Calculated properties

Formula  Symmetry  System  Method  Remark  Result
hexagonal 2H-MoS₂ (P63/mmc) with S sites 2.08% occupied by C (7.7×10²⁰ dopants/cm³)  -  ordered uncharged dopants in a bulk layered crystal, r2SCAN+rVV10-optimized lattice of the undoped material, spin-orbit effects ignored  LAK on r2SCAN+rVV10 geometries  not checked against measurements; the valence band edge is ill-defined  dopant-induced energy shift of the lowest-lying state split from the valence-band edge -0.195 eV; spectral weight (SW) of the lowest of the levels split from the top of the valence band 71 %; change in energy with doping of the next-to-lowest level arising from valence band edge splitting 0.531 eV; spectral weight of the second-lowest sublevel of the split valence band edge 24 %
bixbyite In₂O₃  Ia3̄  Te_O center, M_tot = 1 μ_B at q = +5, M_tot = 0 μ_B at q = +4  HSE06 + one-dimensional multiphonon theory  one charge is never the lowest (negative U); it has rearranged away from the named sites; an unsure charge correction; from an extrapolated curve; other routes probably dominate; depends on where the coupling is taken; such values missed their lab check badly, and real capture can be far faster  direct multiphonon electron capture cross-section at 300 K, charge state +5 3.2e-17 cm²; direct multiphonon electron capture cross-section at 150 K, charge state +5 5.3e-18 cm²; direct multiphonon electron capture cross-section at 450 K, charge state +5 1.4e-16 cm²; electron trapping coefficient at 300 K via direct multiphonon emission, trap charge state +5 prior to capture 7.9e-10 cm³/s; activation energy of the electron capture cross-section near 300 K, charge state +5 0.09 eV
α-cristobalite SiO2(101) with 4.9 single silanols per nm²  -  reaction O-H* + Si(OMe)4 + MeNH2 → O-Si(OMe)3* + MeOH + MeNH2 (first ligand exchange), 1.63 nm² cell  r2SCAN+rVV10  not checked against measurements  ΔE_coads, both molecules before reaction, negative if bound -1.90 eV; ΔE_rxn (separated reactants → separated products) -0.74 eV; overall reaction energy at the most favourable site found (isolated reactants → isolated products) -0.86 eV; energy of the adsorbed products relative to the separated reactants, prior to desorption -2.28 eV; product desorption energy, both gaseous products 1.54 eV
Si(110) with a monolayer of H (one on each outermost Si atom)  -  etch step Cl2(g) → Cl (on the site's neighbour Si) + Cl (on the site's own Si), with the surface's Si-Si parted (the first reaction of Cl2 near the Si-Si back bond of (*Si)(*SiH)2SiH), in-plane cell area of 1.25 nm²  HSE06-D3(BJ)//r2SCAN+rVV10 with a ωB97M-V cluster correction  not checked against measurements  initial-state adsorption energy Ead (negative for binding) -0.14 eV; ΔE (separated reactants → product) -2.72 eV
TiSi2  Fddd  randomly placed Ni atoms on Ti sites, 11.9 per 100 lattice sites, or 36% of the Ti sites, atoms at rest, averaged over directions  PBEsol + Kubo-Greenwood  -  electrical resistivity in the T → 0 limit 181 micro-ohm cm; specific residual resistivity of the defects ρ0/c 15 μΩ cm per % of sites
interstitial O in amorphous Ga-Zn-O with an Ga/Zn atomic ratio of 1/5  -  site where the 0 charge state forms a peroxide anion, one O coordinated to three Zn at 2.02, 2.03 and 2.10 Å, the other to two Zn at 1.96 and 2.16 Å  HSE06  a learned potential made the glass; not checked against measurements, and a related check on crystals missed; a single hole may be bound too weakly; one site in one model; includes a lasting rearrangement of the glass  transition level ε(0/1-) measured down from the CBM 0.66 eV; acceptor ionization energy (0/1-) 1.81 eV
a free-standing (010) film of 2 cation layers cut from polar orthorhombic (Pca21) ZrO2  -  polar axis c, with 2 H2O taken up on each face per 27 Å² cell  r2SCAN+rVV10  not checked against measurements  ΔE vs. bulk m-phase (P21/c) and free H₂O at 0 K -67.6 meV per cation
Li and Y co-doped wurtzite ZnO (4.17% and 4.17% of cation sites, respectively)  -  zero pressure, single Zn₄₄Li₂Y₂O₄₈ SQS realization, uniform (no nucleation or domain walls) switching through the layered hexagonal structure  r2SCAN+rVV10  not checked against measurements  activation barrier for ferroelectric switching 86.9 meV per formula unit; energy difference between the reversed and initial states at fixed dopant positions -0.5 meV per formula unit; Psp (half the switching charge along c) 81.5 μC/cm²
surface decomposition of AlH(CH₃)* to Al(CH₃)* + H* on the Al termination of NiAl(100)  -  -  RPBE//rev-vdW-DF2  this method puts whole depositions too far uphill  energy change of the surface reaction, each species adsorbed on its own -0.34 eV
otherwise H-saturated Ge(110)  -  reaction Br* + H* → HBr(g) (recombinative desorption) at two top atoms that face each other across a trough (Ge-Br and Ge-H), surface supercell of 1.36 nm²  rev-vdW-DF2//r2SCAN+rVV10  not checked against measurements  reaction energy to the separated products 2.33 eV; surface reaction energy excluding product desorption 2.04 eV; product desorption energy 0.29 eV
α-Al₂O₃  -  La_Al-V_O pair, M_tot = 1 μ_B at q = +3, M_tot = 0 μ_B at q = +2  r2SCAN  one charge would lose its carrier to a band; such barriers missed their lab check, and real ones can be far lower  height of the crossing point above the initial-state minimum in the configuration coordinate diagram, hole capture at q = +2 0.51 eV
monoclinic HfO₂  P2₁/c  Sr_Hf-Cuᵢ pair, charge -1, atom: Cu with 5 O at 1.95 to 2.53 Å and 3 Hf at 2.49 to 2.78 Å, part of the defect  r2SCAN  -  net Bader charge on Cu in the ground state 0.64 e
amorphous multicomponent oxide with In, Ga and Zn cations in a mole ratio of 2:1:3  -  O atom (bonded to 1 In and 2 Zn; 2.86 Å from the defect) at interstitial H (charge +1; as a hydroxyl; nearest metals Zn at 2.4 Å, In at 2.7 Å, In at 2.7 Å, Zn at 2.9 Å and Zn at 3.0 Å)  r2SCAN  not checked against measurements; a learned potential made the glass; without the cell's charged background, about 0.2 eV higher per unit of positive charge; with the core hole its sign may differ  O 1s binding energy shift in the initial-state approximation, relative to the O mean in the pristine film -0.46 eV; initial-state O 1s core-level binding energy shift relative to the same atom in the defect-free structure 0.11 eV
wurtzite AlN  P63mc  Os on Al's site, charge -2, spin 3/2, about C3v symmetry, nucleus: Os with 4 N at 2.10 to 2.21 Å, part of the defect and with the most spin  PBEsol on HSE06 geometries  transition-metal guests' couplings missed their lab check; much of the isotropic part may be the PAW potential's error; the PAW potential made test molecules' isotropic parts too large; the orbital term is left out, and may be large; the isotropic part lacks core polarization  A_iso(¹⁸⁹Os) 48.6 MHz
parallel bilayer of Bi2Te3 in AbCaB BcAbC stacking  -  stacking notation starts at the bottom, capitals mark anions  r2SCAN+rVV10  not checked against measurements  energy relative to AbCaB CaBcA stacking 135.25 meV per unit cell; interlayer distance between facing atomic planes 3.997 angstrom
tetragonal RuO₂  P4₂/mnm  S at a vacancy trap on the O sublattice, S with 3 Ru and 1 O neighbors  RPBE on rescaled r2SCAN geometries  not checked against measurements; run without spin, though r2SCAN would give the crystal moments  binding energy Eb between the vacancy and the S interstitial (zero-point vibrations omitted, positive if binding is favourable) 4.31 eV; Eb(S–vacancy) for interstitial S (positive = bound, incl. r²SCAN ZPE) 4.35 eV
amorphous In-Ga oxide (In:Ga = 2:1)  -  O atom (bonded to 2 In and 1 Ga; 3.09 Å from the defect) at an O vacancy (charge +2; the missing O was bonded to 3 Ga; nearest metals Ga at 2.2 Å, Ga at 2.5 Å, Ga at 2.6 Å, Ga at 2.8 Å and Ga at 3.1 Å)  r2SCAN  such values missed their lab check; a learned potential made the glass; the structure isn't a minimum in HSE06  C_Q(¹⁷O) 5.43 MHz; electric field gradient asymmetry parameter 0.07
gas-phase reaction HfCpCl3 → HfCl3 + Cp  -  -  a collision-limit estimate on ωB97M(2)//PBE0-D3(BJ)  not checked against measurements  log10 k∞ (s⁻¹), upper bound, 200 °C -30.1; log10 k∞ (s⁻¹), upper bound, 300 °C -21.5; log10 k∞ (s⁻¹), upper bound, 400 °C -15.4
adsorbed C₂H₅ on Ru(0001) bearing 1.3 preadsorbed 1,1,1,5,5,5-hexafluoroacetylacetonate (hfac) groups per nm²  -  1.59 nm² cell, hfac: hexafluoroacetylacetonate  RPBE//rev-vdW-DF2  the same calculation in rev-vdW-DF2 missed its lab check on clean surfaces  E_form using CH₄ gas and H₂ gas as references 1.72 eV
beta-Ga2O3  C2/m  Sr on Ga's site, charge +2, spin 3/2, on the Ga site with 6 O at a mean 2.00 Å, about Cs symmetry, nucleus: Ga with 4 O at 1.81 to 1.88 Å, 1.88 Å from the atom with the most spin, mean of 2 alike  HSE06  a lower, rearranged state exists; a state with opposed spins is lower; the ground state is unsure  CQ(⁶⁹Ga) 22.7 MHz; asymmetry parameter η 0.80; atomic spin population (Voronoi partitioning) -0.004 electrons; PAW-sphere s spin population of the atom -0.003 electrons; site-projected net spin of p character (PAW sphere) -0.006 electrons; atomic d spin population ρd (PAW sphere) 0.004 electrons
cubic VN  Fm3̄m  under (111)[112̄] shear, all other stress components relaxed  r2SCAN  in r2SCAN the structure is unstable, or nearly so, even before it's strained  interatomic distance of the most elongated V-N neighbor pair at 59.5% applied shear strain 2.560 angstrom
GaN (0001) growth surface, 2×2, with N adatoms and H surface coverage  -  reaction NH2(g) + H* → NH3(g) (abstraction by a radical) at a surface N adatom, surface supercell of 1.05 nm²  r2SCAN+rVV10  this method missed its lab check on barriers; the products lie above the transition state; the saddle covers only part of the step; the saddle may be that of another motion  Ea (relative to the path's starting point) 0.42 eV; energy of the transition state above the separated reactants -0.83 eV
Mo3Si  Pm-3n  In migration by the vacancy mechanism, on Mo's site, paired with a vacancy of Mo  RPBE on r2SCAN geometries  not checked against measurements  solute–vacancy binding enthalpy at 0 K (positive when the pair is bound) 1.62 eV
decomposition of HCOOH* into CHOH* and O* over Rh(211) with MeCp preadsorbed at 1.7 × 10¹⁴ cm⁻²  -  A = 1.78 nm²  optB88-vdW//rev-vdW-DF2  the same calculation in rev-vdW-DF2 missed its lab check on clean surfaces' barriers; the layer has a lower arrangement that the search missed  barrier height from the adsorbed reactant to the transition state 0.85 eV; reverse barrier referenced to the products adsorbed separately 1.02 eV
uncovered hexagonal La₂O₃(0001)  -  gain peak (mostly the symmetric C-H stretch of CH3 bonded to N) in the infrared difference spectrum (after less before, reacting groups only, field normal to the surface, 20 cm-1 line width) of the step SiMe3(NMe2) → SiMe3* + NMe2*, simulation cell of 1.2 nm²  r2SCAN+rVV10  not checked against measurements; the product may have lower forms  IR band strength gained per cell, quoted for a single line with the same peak height 24 km/mol
polar orthorhombic (Pca21) HfO2 with Sr on 6.25% of the cation sites and compensating vacancies on 3.12% of the O sites  -  clamped to the polar phase's (001) plane at +2% biaxial strain, in its own lowest orientation, one quasi-random Hf30Sr2O62 cell  PBEsol  not checked against measurements  shortest pseudocubic lattice parameter 4.976 angstrom; middle pseudocubic lattice parameter 5.123 angstrom; max(apc, bpc, cpc) 5.359 angstrom
reaction Mo(N(CH3)2)4(NH2)* + H* → Mo(N(CH3)2)3(NH2)* + HN(CH3)2* on Mo/N-terminated β-Mo2N(001)  -  -  RPBE//rev-vdW-DF2  this method puts whole depositions too far uphill  energy change of the surface reaction, each species adsorbed on its own -1.42 eV
cleavage of SiH₂I₂* into SiH₂I* and I* on NiSi(111) with Ni/Si termination and 5.2 preadsorbed I per nm²  -  A = 1.16 nm²  rev-vdW-DF2  not checked against measurements; it may split as it lands; the layer rearranges into a higher form than its reference, and a lower one may exist; an adsorbed state may be short-lived  energy change of the surface reaction, each species adsorbed on its own 0.23 eV
transition state of the gas-phase ligand exchange MoCp2Cl2 + Si2H6 → MoHCp2Cl + SiH3SiH2Cl  -  singlet reaction channel  ωB97X-D3(BJ)  -  interatomic distance R(Si-Cl) of the incipient bond 3.03 angstrom; MBO of the forming Si–Cl bond 0.13
O-vacancy defect close to the Al₂O₃-on-In₀.₅Ga₀.₅As(001) interface (In₀.₅Ga₀.₅As termination: As)  -  3.6 Å into the amorphous Al2O3 from interface 2, the lower As-terminated (001) face of In0.5Ga0.5As against Al2O3, at a site bonded to 3 Al, Fermi level at the VBM of In0.5Ga0.5As, against O2 molecules  HISS  one site in one model; includes a wider rearrangement of the stack; a lower structure may be missing; not checked against measurements  defect formation energy in charge state +2 4.63 eV
pristine (111) facet of bixbyite-phase Y₂O₃  -  etch step *OH + *OH → *O + H2O(g) (H2O forming from OH and a neighbouring OH; once the site has reacted with 2 HCl), in-plane cell area of 1.94 nm²  r2SCAN+rVV10  the saddle may be that of another motion  O-H distance at the transition state (a bond that the reaction forms) 0.97 Å; oxygen–hydrogen separation in the transition state for the bond that breaks 3.06 angstrom; O-Y distance at the transition state (a bond that the reaction breaks, shortest of 3) 2.56 Å; O-Y distance at the transition state (a bond that the reaction breaks, longest of 3) 3.16 Å
Si-H bond cleavage of cluster Si(GeH₃)₃-H (SiGe model) by F⁻(aq) with NH₄⁺(aq)  -  reactants plus 3 explicit H2O, preformed etchant complex conc. 1 M, associative mechanism  LC-ωPBE-D3(BJ)/SMD//B3LYP-D4  this method missed its lab check; the change with temperature is unreliable  log10 of the per-bond transition state theory rate in s⁻¹ at 80 °C with 1 M preformed etchant complex -4.7